First-principles data

Nd2Ge2O7 (neodymium pyrogermanate) in Fd-3m, temperature: 300; r2SCAN; c-axis phonon thermal conductivity κph at T = 300 K (Boltzmann transport equation, r²SCAN meta-GGA) 5.85 W m⁻¹ K⁻¹
Ba2FeSbS5 in Pnma; PBEsol+U, on the structure from r2SCAN+rVV10, of the electrons alone, at long wavelengths; optical birefringence 0.029; optical index n 2.708
PmPd4Hg in F-43m; fully quasi-harmonic phonons in HSE06 (with r2SCAN's k-mesh correction); full-QHA orientation-averaged linear expansion coefficient αL at 300 K with the HSE06 hybrid functional 18.5 10⁻⁶/K
Fe4RuSi5 in Pmma, (001) surface, no spin; PBEsol; vacuum work function 5.00 eV
V2Os7C in R3m; r2SCAN; crystallographic density Dx 18.56 g/cm^3; cohesion energy 7.55 eV atom⁻¹; total DOS at the Fermi energy 0.52 per eV per atom
LiCa3O (210) in Pm-3m; r2SCAN; specific surface energy 0.58 J m-2
Pb2I3Cl in Pmn21; HSE06; calculated E_gap 3.19 eV
Fe3Al2B2 in P2/m; r2SCAN; formation energy from the elements -0.28 eV atom⁻¹
ScGa2Al in P4/mmm; r2SCAN, from the optical spectrum; plasma frequency of the Drude term 6.44 eV
PbPtS in P213, temperature: 300; r2SCAN; c-axis phonon thermal conductivity κph at T = 300 K (Boltzmann transport equation, r²SCAN meta-GGA) 8.12 W m⁻¹ K⁻¹
HfSnO4 in Cmmm, temperature: 300; HSE06; BTE-calculated κ_latt in the direction of easiest heat flow at 300 K (DFT-HSE06) 47.79 W m⁻¹ K⁻¹; HSE06-BTE average κ_lat at 300 K with no isotope scattering 34.29 W m⁻¹ K⁻¹; Γ_4ph/Γ_total of heat-carrying modes (300 K, BTE, HSE06) 3.6 %; phonon mean-free-path at a normalised accumulated thermal conductivity of 0.5 at 300 K (Peierls–Boltzmann equation, HSE06) 77.6 nm; HSE06 lattice thermal conductivity in the a direction at 300 K from the phonon BTE 25.49 W m⁻¹ K⁻¹; lattice contribution to the thermal conductivity along b at 300 K (Boltzmann transport, HSE06 hybrid functional) 27.69 W m⁻¹ K⁻¹
KBaCu2Sb2 in P-3m1; r2SCAN+rVV10; bulk elastic modulus 40 GPa